Computed values

single oxygen vacancy near the interface between (100)-oriented orthorhombic Hf0.5Zr0.5O2 and the amorphous SiO2 beneath it, 4.5 Å into the orthorhombic Hf0.5Zr0.5O2 from interface 1, at a site bonded to 2 Hf + 1 Zr by HSE06 hybrid DFT (remark: one site in one model; this method missed its lab check; includes rebonding) => vertical level above valence band of orthorhombic Hf0.5Zr0.5O2 (charge +2 to +1) 5.22 eV, Franck-Condon shift in the final state of the +2 → +1 charge transition 1.23 eV, vertical level above valence band of orthorhombic Hf0.5Zr0.5O2 (charge +1 to +2) 2.59 eV, Franck-Condon shift in the final state of the +1 → +2 charge transition 1.40 eV, offset ΔQ of the potential energy minima in the configuration coordinate diagram, +2/+1 9.7 amu^½ Å